Simulation summary

PBE run on cubic Ba2VCl6 in Fm-3m finished: maximum atomic magnetic moment μ_max = 2.31 Bohr magnetons, Js = 0.00 T, energy advantage of parallel spin alignment over the best alternative arrangement = -8 meV per magnetic atom
r2SCAN run on tetragonal BaTcPF in P4/nmm finished: maximum atomic magnetic moment μ_max = 0.24 Bohr magnetons, Js = 0.04 T, modulus of the electron spin polarization P(EF) = 0.0 %, energy advantage of parallel spin alignment over the best alternative arrangement = 4 meV per magnetic atom
PBE run on Mn4Se3S in R3m finished: maximum atomic magnetic moment μ_max = 3.87 Bohr magnetons, Js = 0.60 T
r2SCAN+U run on rhombohedral Cs3Bi2Mn2O9 in R32 finished: maximum atomic magnetic moment μ_max = 2.59 Bohr magnetons, Js = 0.00 T, energy advantage of parallel spin alignment over the best alternative arrangement = -3 meV per magnetic atom